SnPd6Mn (P4/mmm)
functional: r²SCAN
magnetization: 0.44 T
spin polarization at E_F: -7 %

Pu2PdKSe4 (Cmcm)
functional: r2SCAN+rVV10
magnetization: 0.52 T
spin polarization at E_F: 65 %

USr2S4 (Pbam)
functional: r2SCAN+rVV10
magnetization: 0.13 T

OsTiSr4O8 (Cmmm)
functional: r²SCAN
magnetization: 0.12 T
spin polarization at E_F: -100 %

Pu2LiRb3O6 (C2/m)
functional: r²SCAN
magnetization: 0.45 T

CaCr2F12 (P-1)
functional: r2SCAN+U+rVV10
magnetization: 0.12 T

Mg23Ba6 (Fm-3m)
functional: r²SCAN
magnetization: 0.012 T
spin polarization at E_F: 1 %

SrScRuO6 (P312)
functional: r²SCAN
magnetization: 0.091 T
spin polarization at E_F: 100 %

La2NSe (R3m)
functional: r²SCAN
magnetization: 0.10 T
spin polarization at E_F: 7 %

Co3Fe (P-1)
functional: r²SCAN
magnetization: 2.24 T
spin polarization at E_F: -64 %

IrRuFe14 (Cmmm)
functional: r²SCAN
magnetization: 2.37 T
spin polarization at E_F: -38 %

NpAcRb2Se4 (P2/m)
functional: r2SCAN+rVV10
magnetization: 0.17 T

Ru2Rb3O8 (R-3m)
functional: r²SCAN
magnetization: 0.15 T
spin polarization at E_F: 100 %

FeTi6Te2 (P-62m)
functional: r²SCAN
magnetization: 0.022 T
spin polarization at E_F: -9 %

Cr3Ta3N (Fd-3m)
functional: r²SCAN
magnetization: 0.094 T
spin polarization at E_F: 54 %

RbCoFe2Br8 (P1)
functional: r2SCAN+U+rVV10
magnetization: 0.19 T